First-principles data

[HSE06 band edges on the r2SCAN+rVV10 line-up] short-circuited WN(0001)/Pca2_1-ZrO2(001)/WN(0001) heterostructure with each electrode terminated by its W plane, 8 cation layers thick, NiAs-type WN strained to match the film, abrupt interfaces, single domain, polarization referenced to cubic fluorite (remark: this method missed its lab check; the electrode is strained by up to 6.8%): n-type Schottky barrier with polarisation pointing away from the interface = 2.37 eV, φBn at the interface where P points from the film into the electrode = 2.35 eV, hole Schottky barrier height with polarization pointing away from the interface = 3.20 eV, hole injection barrier at the electrode to which the polarization points = 3.22 eV
[r2SCAN+rVV10] SrRuO3(001)/wz-AlN(0001)/SrRuO3(001) heterostructure in short circuit with RuO2 electrode termination at both interfaces, 8 cation planes thick, cubic perovskite SrRuO3 strained to fit the film, single domain (remark: the same calculation in HSE06 missed its lab check; an electrode reconstructed; an interface reacted; sensitive to spin): n-type Schottky barrier with polarisation pointing away from the interface = 3.25 eV, φBn at the interface where P points from the film into the electrode = 2.37 eV, hole Schottky barrier height with polarization pointing away from the interface = 1.65 eV, hole injection barrier at the electrode to which the polarization points = 2.54 eV
[LDA on r2SCAN+rVV10 geometries] a shorted capacitor of wurtzite GaN (0001) between RhAl(110) electrodes, 8 cation planes thick, CsCl-type RhAl strained to fit the film, abrupt single-domain model (remark: the same calculation in HSE06 missed its lab check; the electrode is strained by up to 7.4%; in GaN, electron barriers came out too high and hole barriers too low): n-type Schottky barrier with polarisation pointing away from the interface = 0.41 eV, φBn at the interface where P points from the film into the electrode = 1.08 eV, hole Schottky barrier height with polarization pointing away from the interface = 1.55 eV, hole injection barrier at the electrode to which the polarization points = 0.88 eV
[PBEsol with a finer k-mesh on r2SCAN+rVV10 geometries] Pca2_1 Hf0.5Zr0.5O2(001) ferroelectric capacitor with Si-terminated CoSi2(001) electrodes under short-circuit boundary conditions, ordered-alloy film of 10 cation layers, fluorite-structure CoSi2 strained to the film lattice, monodomain with sharp interfaces, polarization relative to the cubic fluorite phase (remark: the same calculation in HSE06 missed its lab check; the electrode is strained by up to 5.1%): n-type Schottky barrier with polarisation pointing away from the interface = 1.28 eV, φBn at the interface where P points from the film into the electrode = 1.26 eV, hole Schottky barrier height with polarization pointing away from the interface = 2.74 eV, hole injection barrier at the electrode to which the polarization points = 2.76 eV